Calculated properties

Sc2RuZn2 in I4/mmm, Mg substituting for Zn, 1 in 10 | GGA-PBEsol | substitution energy: 0.30 eV
Ag2Zn2InGaS6 in P1 | SCAN (remark: doubtful: it includes the strain energy of another functional's geometry) | formation energy per atom: -0.70 eV/atom
tetragonal CuPt<sub>4</sub> in I4/m, No. 87 | GGA-PBEsol (remark: without LO-TO splitting) | top zone-centre optical mode: 188 cm-1
orthorhombic Cu<sub>5</sub>Pd<sub>6</sub>Ta(010) slab in Cmmm, No. 65, 5.9 Å film | GGA-PBEsol | D(E) averaged from about 0.2 eV below to about 0.2 eV above E<sub>F</sub>: 0.316 states/eV per atom
trigonal BaLi<sub>2</sub>MnO<sub>8</sub>V<sub>2</sub> in P-3, No. 147, neutral O vacancy (Vac<sub>O</sub>) (5-fold site), 42-atom cell | DFT-LDA | net spin magnetic moment per cell: 15 μ_B | maximum local spin moment: 4.228 μ_B
triclinic Al<sub>4</sub>In<sub>2</sub>N<sub>3</sub>P<sub>3</sub> in P1, No. 1, neutral Al vacancy (V<sub>Al</sub>) (site 1 of 4), 24-atom cell | r²SCAN | maximum atomic displacement in the host lattice: 1.051 angstrom
Rh7Ni2 in P-31m, Co substituting for Ni, 1 in 6 | HSE | D(E) averaged from about 0.4 eV below to about 0.4 eV above E<sub>F</sub>: 0.722 states/eV per atom | spin polarisation near the Fermi level: 5.96 % | net spin magnetic moment per cell: 13.46 μ_B | maximum local spin moment: 2.424 μ_B
tetragonal Ag<sub>4</sub>CuIn in P4/mmm, No. 123 | GGA-PBEsol | bulk elastic modulus: 107 GPa
Ba3SiCl2 in Immm, (100) surface, 9.4 Å film | r²SCAN | specific surface energy: 0.54 J/m2
WO3 in P-421m, Pd substituting for W, 1 in 8 | GGA-PBEsol (remark: doubtful: the moment doesn't fit the electron count, so bands are partly filled on this k-mesh) | net spin magnetic moment per cell: 0.889 μ_B | maximum local spin moment: 0.076 μ_B
monoclinic Pd<sub>8</sub>Pt<sub>2</sub>Sn(001) slab in C2/m, No. 12, 5.9 Å film | GGA-PBEsol | specific surface energy: 2.22 J/m2
Au3Sn2Bi in P21/m | GGA-PBEsol | minimum distance between any two atoms: 2.787 angstrom
tetragonal F<sub>5</sub>KNaNbO(100) slab in P4/nmm, No. 129, 8.9 Å film | GGA-PBEsol | calculated energy band gap: 4.14 eV
NbWIrO9 in P3, no. 143, neutral Nb self-interstitial (Nb_i), 36-site supercell, all Δμ = 0 relative to the elemental phases | PET-OMAD-S (machine-learned potential) | formation energy: -7.91 eV
orthorhombic Pb<sub>3</sub>SSe<sub>3</sub>Zn in Amm2, No. 38 | GGA-PBEsol | VRH shear modulus G: 17.57 GPa | aggregate Young's modulus Y (VRH): 46.17 GPa | highest Γ-point phonon frequency of the simulation cell: 234.1 cm-1 | Poisson's ratio (Hill): 0.314 | speed of sound (longitudinal, polycrystalline): 2.956 km/s | shear sound speed (polycrystalline): 1.539 km/s
orthorhombic GeNiSiTi(100) slab in Pmn2<sub>1</sub>, No. 31, 3.8 Å film | MS1 | D(E) averaged from about 0.2 eV below to about 0.2 eV above E<sub>F</sub>: 0.508 states/eV per atom
orthorhombic CdHg<sub>2</sub>Se<sub>5</sub>Zn<sub>2</sub>(100) slab in Imm2, No. 44, 6.2 Å film | vdW-DF2 (remark: doubtful: it includes the strain energy of another functional's geometry) | specific surface energy: 0.41 J/m2
monoclinic Ag<sub>2</sub>AlBS<sub>4</sub> in C2, No. 5 | GGA-PBEsol | threshold energy for strong absorption (10 per micrometer): 2.991 eV | 589 nm reflectivity: 25.04 % | optical constant n at 589 nm: 3.003 | imaginary part of the refractive index at 589 nm: 0.001 | optical constant n at 193 nm: 2.372 | imaginary part of the refractive index at 193 nm: 1.710
Sc3C2Sb in P63/mmc, neutral Sc vacancy (6-fold site), 36-atom cell, from the pure elements | HSE (remark: doubtful: it includes the strain energy of another functional's geometry) | formation energy: 9.45 eV
rhombohedral Al<sub>2</sub>In<sub>6</sub>P<sub>7</sub>Sb in R3m, No. 160, Ru atom occupying an In lattice site (Ru<sub>In</sub>) (site 2 of 6), 1 in 18 | HSE | calculated HOMO-LUMO energy gap ΔE<sub>HL</sub>: 0.000 eV | net spin magnetic moment per cell: 1 μ_B | maximum local spin moment: 0.794 μ_B
SbBO3, sheet | BEEF-vdW | VBM depth below vacuum: 6.23 eV
triclinic silicon(IV) oxide (SiO<sub>2</sub>) in P1, No. 1, Fe atom occupying a Si lattice site (Fe<sub>Si</sub>) (site 4 of 4), 1 in 8 | GGA-PBEsol | calculated largest energy gap near the Fermi level: 2.170 eV | calculated HOMO-LUMO energy gap ΔE<sub>HL</sub>: 0.790 eV; vs expt.: undoped SiO2 (phase not stated): band gap 9.0 eV (indirect)
orthorhombic Ag<sub>2</sub>GeS<sub>3</sub> in Cmc2<sub>1</sub>, No. 36, Sn atom occupying a Ge lattice site (Sn<sub>Ge</sub>), 1 in 6 | GGA-PBEsol | substitution energy: 0.02 eV
trigonal Ir<sub>2</sub>O<sub>6</sub>Y(11-20) slab in P-31m, No. 162, 7.8 Å film | r²SCAN (remark: not the ground state; doubtful: the cells may differ in a second way, such as a distortion that only some of them made, so their differences needn't come from the stated change) | maximum local spin moment: 0.310 μ_B
tetragonal BaFe<sub>2</sub>O<sub>6</sub>Sr in P4/mmm, No. 123 | HSEsol | maximum local spin moment: 3.703 μ_B
monoclinic AsGaIn<sub>2</sub>P<sub>2</sub> in Pm, No. 6, neutral In vacancy (V<sub>In</sub>) (site 2 of 4), 24-atom cell, from the pure elements | BEEF-vdW (remark: doubtful: it includes the strain energy of another functional's geometry) | formation energy: 3.41 eV
tetragonal AlPd<sub>2</sub> in I4/mmm, No. 139 | HISS | calculated energy band gap: 0.00 eV
triclinic Mg<sub>4</sub>SSe<sub>3</sub>TeZn in P1, No. 1 | r²SCAN | mean nearest-neighbour (NN) distance of tellurium for a coordination number of 4: 2.755 angstrom
orthorhombic CaPd<sub>2</sub>Sn in Pmmn, No. 59, neutral Pd on the Sn site (Pd<sub>Sn</sub>), 32-atom cell, from the pure elements | optB88-vdW (remark: doubtful: it includes the strain energy of another functional's geometry) | formation energy: 0.88 eV
orthorhombic PdScY(001) slab in Pnma, No. 62, 16.6 Å film | HSE | electron work function: 2.79 eV
Zr4GaPN2 in P-6m2, neutral P interstitial, 32-atom cell, from the pure elements | DFT-LDA (remark: doubtful: it includes the strain energy of another functional's geometry) | formation energy: -0.71 eV
Cs2TlVSe4 in I-42m, (100) surface, 12.7 Å film | MACE-MPA-0 (machine-learned potential) | specific surface energy: 0.17 J/m2